According to r2SCAN + harmonic transition-state theory, oxygen vacancy near the interface of silicon (001) with Si4O5N2 (0.3 Å into the amorphous Si4O5N2 from interface 1, total charge 0, reaction: Si-Si + HF → Si-F + H-Si) (remark: one path at one site in one model; only H's modes are counted; no tunnelling; not checked against measurements) has a kinetic isotope effect on the reverse rate constant, kH/kD, at 125 °C of 2.4 and a kinetic isotope effect on the reverse rate constant, kH/kD, at 400 °C of 1.8.